[HSE06-D3(BJ)//r2SCAN+rVV10] (0001) surface of β-Si₃N₄ covered by 6.0 NH₂ and 6.0 NH per nm², reaction N-H* + Zr(NEtMe)4 → N-Zr(NEtMe)3* + HNEtMe (first ligand exchange), A = 1.50 nm² per surface cell (remark: not checked against measurements): adsorption energy before reaction (negative if bound) = -0.98 eV, reaction energy (from the separated reactants to the separated products) = -0.78 eV, reaction energy (from the separated reactants to the separated products, at the best site found) = -0.78 eV, reaction energy (from the separated reactants to the adsorbed products, before desorption) = -0.58 eV
[r2SCAN+rVV10] free-standing (111) slab of monoclinic (P21/c) ZrO₂ with 3 cation layers, exchange of one O for 2 F on both faces, 4 per face per 49 Å² cell (remark: not checked against measurements; the k-mesh can miss a band edge): electron affinity (from the bulk band edge, mean of both faces) = 5.45 eV
[HSE06+rVV10 on r2SCAN+rVV10 geometries] one W adatom on unsupported graphene with a tri-vacancy (remark: the same calculation in r2SCAN+rVV10 missed its lab check; may not be converged): energy relative to the free atom (at the transition state for passing through) = -9.71 eV, energy relative to an adatom on the pristine sheet (at the transition state for passing through) = -9.16 eV
[r²SCAN] Ga₂O₃ (amorphous), O atom (bonded to 3 Ga; 3.70 Å from the defect) at an O vacancy holding one H (charge -1; as H on metal; the missing O was bonded to 4 Ga; nearest metals Ga at 1.2 Å, Ga at 1.5 Å, Ga at 3.2 Å, Ga at 3.4 Å and Ga at 3.4 Å) (remark: not checked against measurements; a learned potential made the glass; metals trap two of the electrons, and in HSE06 such forms are almost never as stable as charge +1; without the cell's charged background, about 0.2 eV higher per unit of positive charge; with the core hole its sign may differ): initial-state O 1s binding-energy shift (relative to its element's mean in the defect-free film) = -0.42 eV, initial-state O 1s binding-energy shift (relative to the same atom without the defect) = 0.04 eV
[r2SCAN+rVV10] Pca2₁ Hf₀.₅Zr₀.₅O₂, (101) layer strained biaxially by +3%, random alloy modelled by a single Hf₁₆Zr₁₆O₆₄ SQS, no domain walls, long axis as 1 and polarization direction as 3, fluorite taken as the nonpolar reference (remark: not checked against measurements): elastic constant C11 = 239 GPa, elastic constant C22 = 372 GPa, elastic constant C33 = 366 GPa, elastic constant C23 = 98 GPa, elastic constant C13 = 52 GPa, elastic constant C12 = 56 GPa
[ωB97M-V//ωB97X-D3(BJ)] the gas-phase dissociation PtS⁻ → Pt + S⁻ (remark: not checked against measurements; unsure, as CCSD(T) disagrees; includes a large, rough spin-orbit shift; a ground state's spin is unsure): dissociation energy at 0 K = 3.70 eV
[ωB97M-V/SMD//B3LYP-D4] reaction of H₃PO₄ with NbO(OH)₂–ONbO(OH)₂ (model compound for Nb₂O₅) that cleaves the Nb–O linkage in aqueous solution, plus 3 explicit H2O, etchant conc. 1 M, route beginning with attachment of the incoming group to the metal (remark: this method missed its lab check; includes the metal's uptake of water; the metal may hold too few waters; forms with a further bridge, which can be much lower, were left out): electronic energy of the third intermediate relative to the separated reactants (with the bond whole and a new group other than water on the metal) = -124.1 kJ/mol, electronic energy of the fourth transition state relative to the separated reactants (Nb-O breaks) = -82.0 kJ/mol, electronic energy of the product complex relative to the separated reactants = -81.7 kJ/mol
[PBEsol (partly with r2SCAN force constants) + T-matrix and Boltzmann transport] 3C-carborundum, Te-for-C substitution, defects of charge +2, ignoring scattering from mobile carriers (remark: the same calculation in r2SCAN missed its lab check on dopants that give free carriers; the defect's scattering is probably a little low; may not be converged in the phonon mesh): threshold defect concentration (lowering the lattice thermal conductivity at 300 K by 10%) = 1.4e+18 cm⁻³, threshold defect concentration (lowering the lattice thermal conductivity at 300 K by 50%) = 3.8e+19 cm⁻³
[DD-PBE0 on HSE06 geometries] wurtzite gallium mononitride in P6₃mc, interstitial O atom, charge -1, spin 1/2, about Cs symmetry, nucleus: Ga with 4 N at 1.83 to 1.97 Å, 1.83 Å from the atom with the most spin (remark: this charge is never the stable one): net spin on the atom (in its Voronoi cell) = -0.002 electrons
[LDA] (Mg, Nb)-codoped w-GaN with Mg on 33.3% and Nb on 16.7% of cation sites, fully relaxed, one Ga₂₄Mg₁₆Nb₈N₄₈ SQS, uniform switching through the layered hexagonal (P6_3/mmc) structure (remark: the same calculation in r2SCAN+rVV10 missed its lab check; real films switch at far lower fields): intrinsic coercive field from the path's steepest slope (forward) = 10.2 MV/cm, intrinsic coercive field from the path's steepest slope (backward) = 12.9 MV/cm
[PBEsol ΔSCF on r2SCAN+rVV10 geometries] Mo(110) (clean surface), Hf atom (in C10H9ClHf; bonded to 10 C and Cl, and to 3 Mo of the surface) of reacted HfCp2Cl2 (split into C10H9ClHf (on Mo), H (on Mo) and Cl (on Mo)), surface coverage 0.89 nm⁻² (remark: not checked against measurements; other products may be lower; less sure for a transition metal in a compound): core-level Hf 4f7/2 binding-energy shift (relative to Hf bonded to 2 Cl and 10 C in gaseous HfCp2Cl2, after adding the adsorbate-free surface's work function) = -1.86 eV
[optB88-vdW//rev-vdW-DF2] reaction Ir(EtCp)(chd)(g) + 69/2 O3(g) → Ir(s) + 13 CO2(g) + 69/2 O2(g) + 17/2 H2O(g), chd: 1,3-cyclohexadiene (remark: this method missed its lab check, putting depositions too far uphill): electronic reaction energy = -119.19 eV, reaction free energy with each gas at 1 bar (200 °C) = -132.91 eV, reaction free energy with each gas at 1 bar (300 °C) = -135.89 eV, reaction free energy with each gas at 1 bar (400 °C) = -138.80 eV